[rigid-ion Morse (force field)] O4 Sn1 Zr1 (I-4m2), ε_biax = +2.4% in the (001) plane: strain energy = 20.27 meV/atom, mean biaxial stress (tension positive) = 9.513 GPa
[PET-OMAD-S (machine-learned potential)] GeSi3 (R3m), +1.6% biaxial strain in the (0001) plane, other dimensions held: strain energy = 6.591 meV/atom, mean biaxial stress (tension positive) = 3.087 GPa
[rigid-ion Morse (force field)] rhombohedral BaTiO3 (R3m), +2.25% uniaxial strain along [11-20], other dimensions held (remark: doubtful): strain energy = 5.903 meV/atom, stress along the uniaxial loading direction (positive for tension) = 6.415 GPa
[rev-vdW-DF2] ZrW2S5Se (Cm), +2.25% biaxial strain in the (001) plane, other dimensions held: strain energy = 7.954 meV/atom, mean biaxial stress (tension positive) = 2.645 GPa
[PET-MAD-S 1.6 (machine-learned potential)] ordered Ga0.25Al0.75N (R-3m), under biaxial strain of -3% in the (0001) plane, other dimensions fixed: strain energy = 34.27 meV/atom, mean biaxial stress (tension positive) = -23.10 GPa
[SevenNet-l3i5 (machine-learned potential)] AlB2-type zirconium diboride, uniaxial [1-100] strain of -1.6%: strain energy = 3.227 meV/atom, stress along the uniaxial loading direction (positive for tension) = -6.268 GPa
[LDA] K1 Na2 Sb1 (Fm-3m), under biaxial strain of +1.6% in the (001) plane, other dimensions fixed: strain energy = 1.832 meV/atom, mean biaxial stress (tension positive) = 0.806 GPa
[LDA] As1 B1 Si2 (I-42d), ε_biax = +1% in the (100) plane: strain energy = 2.126 meV/atom, mean biaxial stress (tension positive) = 2.157 GPa
[PET-MAD-S 1.6 (machine-learned potential)] ordered Sc0.5Al0.5N (Pmc21), uniaxial [010] strain of +0.75% (remark: doubtful: it relaxed to a cell whose proportions differ from the given one's by over 8%): strain energy = 0.342 meV/atom, stress along the uniaxial loading direction (positive for tension) = 1.044 GPa
[rev-vdW-DF2] tellurium disulfide (R-3m), uniaxial [11-20] strain of +2.4%: strain energy = 3.296 meV/atom, stress along the uniaxial loading direction (positive for tension) = 1.755 GPa
[PET-MAD-S 1.6 (machine-learned potential)] hexagonal tungsten disilicide, uniaxial [11-20] strain of +1.6%: strain energy = 4.056 meV/atom, stress along the uniaxial loading direction (positive for tension) = 5.964 GPa
[rev-vdW-DF2] Au1 P1 S2 (Pm), ε_biax = -1% in the (100) plane: strain energy = 1.662 meV/atom, mean biaxial stress (tension positive) = -1.204 GPa
[r2SCAN] Ge1 In2 Mg1 N4 (I-42m), ε_biax = -1% in the (100) plane: strain energy = 1.657 meV/atom, mean biaxial stress (tension positive) = -1.976 GPa
[LDA] Be3 Hg1 S2 Se2 (Pmm2), ε_biax = -0.8% in the (001) plane: strain energy = 0.880 meV/atom, mean biaxial stress (tension positive) = -0.962 GPa
[PET-OMat-S+D3(BJ) (machine-learned potential)] chalcopyrite zinc tin phosphide (I-42d), ε_biax = +1% in the (001) plane: strain energy = 1.391 meV/atom, mean biaxial stress (tension positive) = 0.992 GPa
[r2SCAN] Rb2PtSe2 (Immm), +1.2% biaxial strain in the (100) plane: strain energy = 1.525 meV/atom, mean biaxial stress (tension positive) = 0.670 GPa
[PBEsol] magnesium nitride (P63/mmc), ε_biax = +2% in the (0001) plane: strain energy = 8.193 meV/atom, mean biaxial stress (tension positive) = 5.100 GPa
[PBEsol] Cl1 Lu1 Mo1 O4 (P-1), ε_biax = -1% in the (001) plane: strain energy = 1.564 meV/atom, mean biaxial stress (tension positive) = -1.505 GPa
[PBEsol] ordered Mg0.8Hg0.2S0.4Se0.6 (R3m), [11-20]–[0001] shear strain: +1.2%: strain energy = 0.156 meV/atom, shearing stress = 0.165 GPa
[PBEsol] Zn2CdHgS3Se (Amm2), +2.25% biaxial strain in the (100) plane, other dimensions held: strain energy = 10.45 meV/atom, mean biaxial stress (tension positive) = 3.125 GPa
[GFN1-xTB (tight binding)] Cr1 Nb6 (C2/m), uniaxial [100] strain of +1%: strain energy = 0.457 meV/atom, stress along the uniaxial loading direction (positive for tension) = 0.841 GPa
[MACE-MPA-0 (machine-learned potential)] Si4C3Ge (P-43m), -1.5% biaxial strain in the (001) plane: strain energy = 4.017 meV/atom, mean biaxial stress (tension positive) = -3.357 GPa
[LDA] Pb3 Se1 Sn1 Te3 (P4/mmm), ε_biax = +1% in the (001) plane: strain energy = 2.808 meV/atom, mean biaxial stress (tension positive) = 1.431 GPa
[LAK] cubic antiperovskite Mg3NSb, ε_biax = +1.6% in the (001) plane: strain energy = 3.983 meV/atom, mean biaxial stress (tension positive) = 2.576 GPa
[PET-MAD-S 1.6 (machine-learned potential)] ZrAl3-type Pd3In (I4/mmm), under biaxial strain of +2% in the (100) plane, other dimensions fixed: strain energy = 11.28 meV/atom, mean biaxial stress (tension positive) = 5.421 GPa
[PET-MAD-S 1.6 (machine-learned potential)] Sr2CuO3 (Immm), +2% uniaxial strain along [001]: strain energy = 2.892 meV/atom, stress along the uniaxial loading direction (positive for tension) = 3.121 GPa
[SevenNet-l3i5 (machine-learned potential)] strontium orthogermanate (Ama2), under biaxial strain of -3% in the (010) plane, other dimensions fixed: strain energy = 16.50 meV/atom, mean biaxial stress (tension positive) = -5.932 GPa
[PBEsol] BeHg4Se5 (I-4), -2% biaxial strain in the (001) plane: strain energy = 3.446 meV/atom, mean biaxial stress (tension positive) = -1.078 GPa
[rVV10] zirconium trisulfide (P21/m), uniaxial [010] strain of +1.5%: strain energy = 1.939 meV/atom, stress along the uniaxial loading direction (positive for tension) = 1.920 GPa
[PBEsol] Cd2 Pb1 Se4 Zn1 (Pm), under biaxial strain of +2.4% in the (001) plane, other dimensions fixed: strain energy = 7.498 meV/atom, mean biaxial stress (tension positive) = 1.738 GPa
[EAM (force field)] TiAg (Pmma), -1.2% biaxial strain in the (010) plane: strain energy = 2.805 meV/atom, mean biaxial stress (tension positive) = -2.089 GPa
[PET-OMat-S (machine-learned potential)] Sc2 Se1 Te2 (Cc), [010]–[001] shear strain: +4.5%: strain energy = 5.857 meV/atom, shearing stress = 1.453 GPa